SrZrF₆ (strontium hexafluorozirconate) (R3̄m)
functional: DFT (r2SCAN)
hole mass (in the ab plane): 2.1 m_e
hole mass (along c): 13 m_e